{"compound": "MgAg₂Cu intermetallic", "space_group": "No. 139", "method": "HSE12s", "lowest optical phonon at the zone centre (negative if imaginary) [cm⁻¹]": 84.38}